Calculated properties

- reaction N2H4* → 2 NH2* on Ru(0001) precovered with 1.3 chd per nm², 1.59 nm² cell, chd: 1,3-cyclohexadiene: rev-vdW-DF2 (remark: the search may have missed a lower arrangement of the layer) d<sub>TS</sub>(N–N) of the breaking bond 1.85 Å, absolute value of the transition-state imaginary frequency, frozen slab 424 1/cm, Bader charge on the adsorbate in the transition state (net) -0.11 e, zero-point energy correction to the forward activation energy -0.10 eV